Q: What does r2SCAN + spin-orbit coupling give for MgPTe3 in C2/m (remark: The undoped crystal's own electrons and holes change the coefficient by 10 μV/K or more up to 10¹⁸ per cm³ at 900 K, and the second set's often at heavier doping and lower temperature too. Those values hang on the gap, and on giving electrons and holes the same relaxation time. r2SCAN usually makes a gap too narrow. HSE06 gives these bands a gap of 1.44 eV)?
A: The undoped Seebeck coefficient (best conducting, 600 K) is -225 μV/K, the undoped Seebeck coefficient (best conducting, 900 K) is -230 μV/K, the undoped Seebeck coefficient (second, 600 K) is -327 μV/K, the undoped Seebeck coefficient (second, 900 K) is -273 μV/K, the undoped Seebeck coefficient (third, 600 K) is -119 μV/K and the undoped Seebeck coefficient (third, 900 K) is -84 μV/K.

Q: What does DFT (r2SCAN) give for tetragonal BaCa₂Ti₂H₁₄ in #139 (T/K = 300)?
A: The median free path (heat carriers) is 72 nm, the median speed (heat carriers) is 2.9 km/s and the median lifetime (heat carriers) is 23 ps.